{"compound": "triclinic Sn₅PbSeS₅", "space_group": "P1", "method": "PET-MAD-S 1.6 (machine-learned potential)", "remark": "doubtful: the cell and its end members may not have kept one structure", "energy of mixing from PbSn5Se6 and PbSn5S6 in the C2/m structure [meV/atom]": -10.75}